1. Cr2MnTe6V [R-3]: r²SCAN self-consistent anisotropy field in r2SCAN 16.3 T, self-consistent magnetic hardness κ in r2SCAN 3.84, self-consistent bound on the energy product in r2SCAN 61 kJ/m³, magnetisation μ0M in r2SCAN 0.55 T
2. FeO6Sc3 [Pna21]: HSE energy of formation -3.20 eV per atom
3. CaMn3O12Tc4 [Im-3]: r2SCAN+U calculated band gap 0.89 eV
4. BeTi11O20 [P-1]: r2SCAN+U volume 11.0 Å³ per atom
5. Li4O3 [Pnma]: r²SCAN density 2.05 g/cm³, cohesive energy 3.75 eV/atom
6. HoCrCoSi2 [P4/nmm]: r²SCAN density 7.16 g/cm³, energy above competing phases -35 meV/atom, states at Fermi level 0.31 per eV per atom
7. FeLi2O12P4 [Pnna]: HSE volume 12.2 Å³ per atom
8. Ce3ErEuN5 [P-3m1]: r²SCAN (remark: 4f levels left out) calculated band gap 0.00 eV
9. Al6CuGaLa2 [P4mm]: r²SCAN energy of formation -0.50 eV per atom
10. MgSi5 [Cm]: r²SCAN energy of formation 0.01 eV per atom
11. IrO6Si2 [P-1]: r2SCAN+rVV10 net moment 0.00 μB per atom
12. CaNi4Ta2 [P4/mmm]: r²SCAN density 8.97 g/cm³, energy above competing phases 37 meV/atom, cohesive energy 5.47 eV/atom, states at Fermi level 0.49 per eV per atom
13. Nb4O5 [P42/nmc], (2 0 1) surface plane: r²SCAN surface energy 1.51 J/m²
14. B2CaH8 [C2]: HSE calculated band gap 4.98 eV
15. Co5Si3 [I4/mcm], (1 1 2) surface plane: r²SCAN work function 4.76 eV
16. B12H10Mg [Imma], (0 1 3) surface plane: r²SCAN (remark: may be polar) surface energy 0.65 J/m²